Calculated properties

Formula & Space group & Method & Calculated bandgap energy [eV] \\
\hline
WGeSi & Cmmm, No. 65 & WC & 0.00 \\